Calculated properties

- diamond cubic Si [Fd-3m], Co on Si's site, charge -2, spin 3/2, about Td symmetry, nucleus: Si with 4 Si at 2.35 to 2.36 Å, 3.84 Å from the atom with the most spin, mean of 12 alike: PBEsol on HSE06 geometries (remark: sensitive to the k-mesh; rough, as it's sensitive to the k-mesh; the isotropic part lacks core polarization) isotropic ²⁹Si hyperfine parameter A_iso -3.43 MHz, axial component b of the ²⁹Si hyperfine tensor (A∥ = a + 2b) -0.63 MHz
- 4H-SiC, interstitial C, 4H polytype, charge +1, spin 1/2, about C1 symmetry, nucleus: Si with 4 C at 1.83 to 1.88 Å, 2.58 Å from the atom with the most spin, mean of 2 alike: HSE06 (remark: the isotropic part lacks core polarization) isotropic ²⁹Si hyperfine parameter A_iso -66.6 MHz, axial component b of the ²⁹Si hyperfine tensor (A∥ = a + 2b) -6.66 MHz